Calculated properties

At the PET-OMAD-S (machine-learned potential) level, ScGaAlN3 (space group P-3m1) shows a C44 of 140.1 GPa, a polycrystalline Poisson's ratio ν (Hill average) of 0.218, a vL (polycrystal) of 9.056 km s⁻¹, a transverse sound velocity vt of the polycrystalline aggregate of 5.437 km s⁻¹ and an elastic Debye temperature θD of 842.1 K. According to LDA, TaNi2As2 (space group P-3m1) (using the HfNi2As2 cell parameters) has a DOS near EF (about ±0.2 eV) of 0.507 states/eV per atom. According to MACE-MPA-0 (machine-learned potential), CoNi3Mn2 (space group P3m1) has a polycrystalline shear modulus in the Voigt-Reuss-Hill approximation of 82.77 GPa, a Hill-averaged Young's modulus of 214.2 GPa, a C11 of 311.8 GPa, a C12 of 124.8 GPa, a C13 of 81.29 GPa and a C33 of 361.9 GPa. According to MS-PBEl, Ta2V3Re (space group R-3m) has a DOS near EF (about ±0.2 eV) of 0.442 states/eV per atom.